Computed values

r2SCAN predicts that BeZn3SeTeS2 (Pmm2) has a static relative permittivity of 9.
r2SCAN gives CaGaAlSe2S2 (#4) ((010) plane strained biaxially by +1.6%, remaining dimensions unchanged) a static relative permittivity of 10.
PBEsol gives Cu2ZnSiS4 (Pc) (+2% uniaxial strain along [100], other dimensions held) a static relative permittivity of 10.
r2SCAN+D3(BJ) predicts that Lu2Hf2O5Se2 (#139) has a static relative permittivity of 16.
r2SCAN+D3(BJ)-ATM predicts that TiGeO4 (I41/a) has a static relative permittivity of 27.
PBEsol gives PbSnO3 (#148) (9 GPa) a static relative permittivity of 16. Measurements on PbSnO3 (phase not stated) at ambient pressure find a static permittivity of 12 (ceramic, 293 K, at 1 MHz).
r2SCAN+D3(BJ)-ATM gives B2PAs (#115) a static relative permittivity of 9.
r2SCAN predicts that HfSn3O8 (P-4m2) (-1% uniaxial strain along [001]) has a static relative permittivity of 10.
r2SCAN gives BaGeAs2O8 (#12) ((001) plane strained biaxially by -3%, remaining dimensions unchanged) a static relative permittivity of 9.
r2SCAN gives Ca2WO5 (#5) a static relative permittivity of 9.
r2SCAN gives CsAlS2 (#40) a static relative permittivity of 7.
r2SCAN gives HfSi5C6 (#146) ((0001) biaxial strain, ε = -1.5%) a static relative permittivity of 13.
r2SCAN gives CdLa2SiO6 (#148) (in the unit cell of MgLa2SiO6) a static relative permittivity of 20.
PBEsol gives R-Nb2O5 a static relative permittivity of 25. As measured, Nb2O5 (amorphous) has a static permittivity of 40.
LDA gives Cs2SnCl2I2 (I4/mmm) (remark: doubtful) a static relative permittivity of 16.
r2SCAN+D3(BJ)-ATM predicts that La3O4I (#123) has a static relative permittivity of 17.
r2SCAN gives Na2CaSnSTe3 (Cm) (+3% biaxial strain in the (100) plane, other dimensions held) a static relative permittivity of 7.
PBEsol predicts that SbInS3 (#161) has a static relative permittivity of 36.
PBEsol predicts that SrNiTeO6 (#149) ((0001) biaxial strain, ε = +3.6%) (remark: doubtful) has a static relative permittivity of 12.
PBEsol gives Rb2LuScS4 (#164) a static relative permittivity of 13.
PBEsol predicts that ordered ZnSe0.6S0.2Te0.2 (#8) ((001) biaxial strain, ε = -1%) (remark: doubtful) has a static relative permittivity of 10.
r2SCAN predicts that Be2PN3 (Cmc21) (-0.75% uniaxial strain along [001]) has a static relative permittivity of 9.
r2SCAN+D3(BJ)-ATM predicts that Ti2SiGeO8 (I-4m2) has a static relative permittivity of 31.
PBEsol predicts that Fr4ZnAsP (#160) (remark: doubtful) has a static relative permittivity of 10.
PBEsol gives CsCdBiCl6 (P312) a static relative permittivity of 8.
PBEsol gives Na2LiSb (#216) (remark: doubtful) a static relative permittivity of 19.
PBEsol gives NaCaAsO4 (#82) a static relative permittivity of 5.
PBEsol predicts that InGa4P5 (R3m) (+1% uniaxial strain along [0001]) (remark: doubtful) has a static relative permittivity of 13.
BLYP predicts that CaPbF6 (#225) (2 GPa) has a static relative permittivity of 6.
PBEsol predicts that Sr2SiO4 (I4/mmm) has a static relative permittivity of 17.
r2SCAN gives InB4PAs4 (#82) a static relative permittivity of 12.
r2SCAN+D3(BJ)-ATM gives BaCaSnF8 (#8) a static relative permittivity of 7.